Computed values

| Crystal | Case | Functional | Remark | Result |
|---|---|---|---|---|
| Ru at the Σ11 (113) symmetric tilt grain boundary about [1-10] in bcc Mo | substitutional at the most open Mo site, one solute per 0.99 nm² | DFT (r2SCAN) | this method missed its lab check | impurity segregation energy with respect to the substitutional position in bulk Mo (negative = attractive) -0.33 eV |
| Hf segregated to the coincidence interface between Mo(110) and TiN(001) | substitutional at the Mo site under greatest compression, 0.84 nm² per solute, 12:10 supercell matching, rotation 26.2°, in-plane strain in TiN of -1.9% and -4.1% | DFT (r2SCAN) | not checked against measurements; an idealized interface, with no sites tried inside the TiN | impurity segregation energy with respect to the substitutional position in bulk Mo (negative = attractive) 0.39 eV |
| solute Ni at the Mo(110)/bcc-Ta(110) CSL heterointerface | area per solute 0.63 nm², surface cell ratio 9:8, relative rotation 19.5°, residual Ta strain 1.1% / 1.1% | DFT (r2SCAN) | not checked against measurements; an idealized interface, with no sites tried inside the Ta; an atom of the conductor has entered the other material | impurity segregation energy from substitutional solution in bulk molybdenum, energetically most favourable site (negative if bound) -1.29 eV |